First-principles data

At the r2SCAN+rVV10 level, the reaction Ru(tmm)(CO)3 → Ru(tmm)(CO)2* + CO* (Ru(tmm)(CO)3 = tricarbonyl(trimethylenemethane)ruthenium) at a full inhibitor layer of (tert-butyl)(dimethylamino)dimethylsilane (bound by SiMe2(tBu)(NMe2) → SiC8H20N* + ½ H2; 1.9 per nm²) on bare Ru(0001) (1.57 nm² cell) (remark: not checked against measurements; the inhibitors move aside, over an unknown barrier; the top may be a constrained point on the way into the layer) shows a transition-state energy (relative to the separated reactants) of 0.80 eV and a shift of the transition-state energy by the inhibitor (inhibited less uninhibited surface, each at its best site) of 4.73 eV. At the transition-state theory on optB88-vdW//r2SCAN+rVV10 level, the reaction TiBr4 → TiBr3* + Br* at a full inhibitor layer of aniline (bound by aniline → C6H6N* + ½ H2; 4.5 per nm²), less one molecule per cell, on clean TiN(100) surface (surface cell area 1.78 nm², p = 10 Pa) (remark: not checked against measurements; from a constrained structure, not a true saddle; the product can fall back, so it assumes a further step that takes 1 s; the top may be a constrained point on the way into the layer; with estimated vibrations) shows a log10 of the net rate per site in s⁻¹, ignoring competing reactions (250 °C) of -6.4, a log10 of the net rate per site in s⁻¹, ignoring competing reactions (400 °C) of -7.9 and a log10 of the net rate per site in s⁻¹, ignoring competing reactions (550 °C) of -8.8. According to transition-state theory on rev-vdW-DF2//r2SCAN+rVV10, the reaction [C2H3O2]* + MoO2Cl2 → Cl* + [C2H3O2]MoO2Cl* at a full inhibitor layer of acetic acid (bound by AcOH → C2H3O2* + ½ H2; 6.7 per nm²) on bare Cu(111) (1.48 nm² cell, gas at 10 Pa) (remark: not checked against measurements; from a constrained structure, not a true saddle; the top may be a constrained point on the way into the layer; with estimated vibrations) has a log10 of the rate constant of the reaction from the adsorbed state in s⁻¹ (400 °C) of 7.3. According to transition-state theory on ωB97M-V//r2SCAN+rVV10, the reaction Mo(CO)2(NO)* + H2 → MoH(CO)2(NO)* + H* (with that H on an atom that held the fragment) on methylated amorphous SiO2 (a model of SiOCH), with 2.8 Si-CH3 and 1.4 OH per nm², carrying the product of O-H* + Mo(MeCp)(CO)2(NO) → O-Mo(CO)2(NO)* + MeCpH (1.45 nm² cell, gas at 10 Pa) (remark: not checked against measurements; one patch of a glass that a learned potential made; the slab may have a lower form; with estimated vibrations) has a log10 of the rate constant of the reaction from the adsorbed state in s⁻¹ (250 °C) of 3.3. According to r2SCAN+rVV10, the reaction O-H* + MoCl5 → O-MoCl4* + HCl at a full inhibitor layer of acetylacetone (enol) (bound by Hacac + OH* → C5H7O2* + H2O; 3.3 per nm²) on a-HfO2 with a surface OH coverage of 6.7 per nm² (1.19 nm² supercell) (remark: not checked against measurements; a product has no bond to the surface, and might desorb; a surface atom is drawn up, over an unknown barrier; one patch of a glass that a learned potential made) has a reaction energy (from the separated reactants to the adsorbed products) of -1.07 eV and a reaction energy (from the separated reactants to the separated products) of -0.82 eV. At the optB88-vdW//r2SCAN+rVV10 level, tetrakis(dimethylamido)hafnium adsorbed on a full inhibitor layer of pentanenitrile (bound by BuCN → C5H8N* + ½ H2; 2.7 per nm²) on bare W(110) (1.48 nm² cell) (remark: not checked against measurements) shows a molecular adsorption energy (negative if bound) of -1.08 eV. At the transition-state theory on r2SCAN+rVV10 level, H2O adsorbed on a full inhibitor layer of octylphosphonic acid (bound by OctPO3H2 + NH2* → PC8H18O3* + NH3; 4.3 per nm²) on a-Si3N4 with 4.3 NH2/nm² and 4.3 NH/nm² (surface cell area 1.16 nm², p = 10 Pa) (remark: this method missed its lab check on layers' densities and losses; one patch of a glass that a learned potential made; the slab has a lower form) shows a log10 of the equilibrium fractional coverage by the intact molecule, ignoring reactions (250 °C) of -10.4. At the r2SCAN+rVV10 level, the reaction C4H10N* + H2 → BuNH2 + H* at a full inhibitor layer of butylamine (bound by BuNH2 → C4H10N* + ½ H2; 5.9 per nm²) on clean Mo(110) (1.54 nm² supercell) (remark: this method missed its lab check on layers' densities and losses) shows a reaction energy (from the separated reactants to the adsorbed products) of -0.33 eV, a reaction energy (from the separated reactants to the separated products) of 0.85 eV and a desorption energy of the gaseous product of 1.18 eV.